Simulation summary

Sn4Ge11Si (space group P3m1), neutral Sn vacancy (site 2 of 4), 48-atom cell; DFT-r2SCAN; average outward displacement of the defect's nearest neighbors: -0.567 Å; greatest distance moved by any host atom: 0.579 Å